Simulation summary

VInCs2I6 (C2/m) was studied in r2SCAN+U+rVV10, where its distance to the next valence band of its spin equals 0.42 eV.
CuPbCs2F6 (Fm-3m) was studied in DFT (r2SCAN), where its distance to the next valence band of its spin equals 0.51 eV.